Simulation summary

Ta₂Fe₂MoNi [C2/m, no. 12] was studied in EAM (force field), where its bulk modulus equals 202 GPa.